Calculations on ordered Zn0.25Cd0.75O (Pm-3m) with vdW-DF3-opt2 (remark: doubtful: the cell and its end members may not have kept one structure) yield a mixing enthalpy with respect to Fm-3m ZnO and Fm-3m CdO of 70.60 meV per atom.
With r2SCAN meta-GGA, we obtain for ZnCdO2 (P4/mmm) a mixing enthalpy with respect to Fm-3m ZnO and Fm-3m CdO of 116.6 meV per atom and a density of states within about 0.4 eV of the Fermi energy of 0.105 states/eV per atom.